Calculated properties

La2Au4CdGe (R-3m, No. 166)
functional: SevenNet-l3i5 (machine-learned potential)
remark: doubtful: it relaxed to a cell whose proportions differ from the given one's by over 8%
Voigt–Reuss–Hill shear modulus: 6.18 GPa
Young's modulus (Voigt–Reuss–Hill average): 18.05 GPa
stiffness matrix element C11: 111.4 GPa
stiffness matrix element C12: 77.78 GPa
stiffness matrix element C13: 64.84 GPa
stiffness matrix element C33: 72.35 GPa

bismuth oxide (P-3m1, No. 164), at p = 3 GPa
functional: DFT-PBEsol
calculated band gap: 1.01 eV
measured: Bi2O3 (δ) at ambient pressure: band gap = 2.75 eV (indirect)

FePtNi2 (P-6m2)
functional: EAM (force field)
atomic volume: 11.8 Å³/atom

HfNbO4 (Pmn21, No. 31), keeping the HfTiO4 lattice
functional: DFT-PBE
average nearest-neighbour interatomic distance: 2.014 Å
mean Nb-site bond distance (CN = 6): 2.038 Å